ωB97X-D3(BJ) run on gaseous VCl3(OSiMe3)⁻, triplet, anion of: trichloro(trimethylsiloxo)vanadium finished: maximum Cl-V-O angle = 111 degrees